Simulation summary

monoclinic SrEu(CN2)Br2 (space group Cm) | r2SCAN shifted to the HSE06 gap | n(0) 1.83 | high-frequency relative permittivity 3.34 | real part of the complex refractive index at 589 nm 1.87 | optical anisotropy Δn in the long-wavelength limit 0.210 | birefringence Δn at 589 nm 0.227 | Vd 22
tetragonal KCu2InF8 (space group I422) | r2SCAN+U | dNN(Cu–F) 1.90 angstrom | dNN(In–F) 2.20 angstrom | dNN(K–F) 2.59 angstrom
tetragonal LaPd2GaGe (space group P4/nmm) | r²SCAN (remark: metallic, and in good metals electrons carry most of the heat) | ratio of bulk modulus to shear modulus 3.99 | longitudinal wave velocity 4.24 km s⁻¹ | transverse sound velocity 1.84 km s⁻¹ | mean sound speed 2.08 km s⁻¹ | ΘD 230 K | minimum lattice thermal conductivity 0.61 W/m-K
rhombohedral K2TlLaBr6 (space group R3) | r2SCAN+rVV10 | energy spacing of the two uppermost valence bands 0.69 eV